First-principles data

Compound & Space group & Case & Theory & Single-mode anharmonic fundamental ν$_{01}$ [cm-1] & Anharmonic first-overtone frequency [cm-1] & Anharmonic fundamental wavenumber with deuterium substituted for hydrogen [cm-1] & Anharmonic H/D frequency ratio & Percentage change in wavenumber from harmonic to anharmonic [%] \\
\hline
α-quartz SiO2 & P3221 & interstitial H next to interstitial O, charge -1, C1 symmetry, local vibrational mode: the only one, mainly a stretch of O-H & DFT (r2SCAN) & 3693 & 7229 & 2717 & 1.359 & -4.0 \\